Task: estimate the LAK on r2SCAN geometries result for an O atom (bonded to 1 In, 1 Ga and 1 Zn; 2.70 Å from the defect) at an O vacancy holding two H (charge +2; as one H on metal and a hydroxyl; the missing O was bonded to 2 Ga and 2 Zn; nearest metals Ga at 1.8 Å, Ga at 1.9 Å, Zn at 2.6 Å, Zn at 3.4 Å and Zn at 3.6 Å) in low-density a-InGaZnO4 model with ρ = 5.24 g·cm⁻³ (remark: such values missed their lab check; a learned potential made the glass; includes a lasting rearrangement of the glass).
Answer: ¹⁷O quadrupole coupling constant (C_Q) 4.74 MHz